Rh7Pd (space group Fm-3m) was studied in r²SCAN, where its interband ε2 (0.5 eV) equals 169, its interband ε2 (0.75 eV) equals 76, its interband ε2 (1 eV) equals 60, its interband ε2 (1.25 eV) equals 52, its interband ε2 (1.5 eV) equals 43 and its interband ε2 (2 eV) equals 26.